{"formula": "La2PtAl3", "sg": "R-3m", "case": "Sn atom occupying an Al lattice site, 1 in 12", "xc": "HSE06", "substitution energy E_sub [eV]": -0.09}
{"formula": "Sc2MnFeCGe2", "sg": "Cm", "case": "(010) face, 3.7 Å film", "xc": "HSE06", "remark": "doubtful", "electron work function [eV]": 4.13}
{"formula": "LaLuO2Bi2S4", "sg": "Imma", "xc": "SevenNet-0+D3(BJ) (machine-learned potential)", "formation enthalpy [eV per atom]": -1.87}
{"formula": "Hf2S", "sg": "P63/mmc", "case": "In substituting for Hf, 1 in 16", "xc": "TM", "remark": "doubtful: it includes the strain energy of another functional's geometry", "substitution energy E_sub [eV]": 1.09}
{"formula": "Pd8Te7Cl", "sg": "Cm", "case": "close pair", "xc": "MS0", "remark": "doubtful: it includes the strain energy of another functional's geometry", "pairwise interaction energy ΔE_int (positive = repulsive) [eV]": -0.189}
{"formula": "NbMo5", "sg": "C2/m", "case": "Ta atom occupying a Nb lattice site, 1 in 6", "xc": "r2SCAN", "substitution energy E_sub [eV]": -0.15}
{"formula": "TaCu5", "sg": "P4/mmm", "xc": "PBEsol", "average DOS within approximately ±0.2 eV of the Fermi level [states/eV per atom]": 0.498, "G_Hill [GPa]": 54.33, "Hill-averaged Young's modulus [GPa]": 147.6, "second-order elastic constant C11 [GPa]": 218.7, "second-order elastic constant C12 [GPa]": 145.1, "second-order elastic constant C13 [GPa]": 161.2}
{"formula": "La6ZnBi2", "sg": "P-62m", "xc": "HSE06", "remark": "doubtful: it includes the strain energy of another functional's geometry", "formation enthalpy [eV per atom]": -0.64}
{"formula": "ZrTe5", "sg": "Cmcm", "case": "Pd substituting for Zr, 16.7% Pd", "xc": "HSE06", "calculated HOMO-LUMO energy gap ΔE_HL [eV]": 0.000}
{"formula": "beta-SrHN", "xc": "HSEsol", "calculated band gap [eV]": 3.07}
{"formula": "SnGe2STe2", "sg": "P3m1", "case": "neutral antisite Te on the S sublattice, 24-atom cell", "xc": "PBEsol", "calculated largest E_g near the Fermi energy [eV]": 0.272, "calculated HOMO-LUMO energy gap ΔE_HL [eV]": 0.272}
{"formula": "YHf2Zn6", "sg": "P6/mmm", "case": "neutral antisite Zn on the Hf sublattice, 27-atom cell, from the pure elements", "xc": "PBEsol", "E_form [eV]": 1.31}